DFT results

Q: What does GGA-PBEsol give for the band of the Si-O stretch of OH bonded to Si (mixed with the motion of the slab's own bonds; the lower in wavenumber of 2 such; one mode per cell) at the reacting site before the step O-HfCl3* + H2O → O-HfCl2(OH)* + HCl (earlier: HfCl4 binds at O-H and loses Cl as HCl) on (101) surface of α-cristobalite SiO₂ with 4.9 Q³ silanols/nm² (A_cell = 1.6 nm²) (remark: not checked against measurements; rough, from few k-points)?
A: The IR band intensity per simulation cell (sum over both field directions parallel to the surface) is 31 km/mol.